Q: What does HSE give for MoSnO4 (space group P2_13) (+1.5% isotropic strain within the (001) plane)?
A: The calculated energy band gap is 3.99 eV.

Task: estimate the r²SCAN result for GaB2N2P (space group I-4m2) (under an applied pressure of 3 GPa).
Answer: a-axis length 2.976 Å, c-axis length 12.89 Å, ρ 4.374 g/cc, average distance from each atom to its closest neighbor 1.774 Å, smallest first-neighbour distance of nitrogen 1.707 Å and longest N bond length in the first coordination shell 1.915 Å

Task: estimate the PET-OMAD-S (machine-learned potential) result for RuPdCuGa (space group Pmmm) (remark: without LO-TO splitting).
Answer: highest phonon wavenumber at q = 0 (without LO–TO splitting) 261 cm⁻¹

Q: What does HISS+SOC give for MgSc2HfN4 (space group P2/m) (+2% uniaxial strain along [100])?
A: The calculated energy band gap is 1.20 eV.

Q: What does HSE give for Ra2LaMoO6 (space group Fm-3m) (-0.5% isotropic strain within the (001) plane)?
A: The average volume per atom is 16.1 Å³/atom.

Q: What does HSE12 give for CoAl2 (space group P4/mmm)?
A: The average volume per atom is 14.3 Å³/atom.

Q: What does HSE give for Lu2PdAg (space group P4/mmm) (+1% strain applied along the [110] axis)?
A: The energy relative to the unstrained structure is 0.537 meV atom⁻¹ and the uniaxial stress σ (positive in tension) is 0.934 GPa.

Q: What does HSE06+D3(BJ) give for Ga2Se5 (space group C2/m)?
A: The calculated energy band gap is 1.78 eV.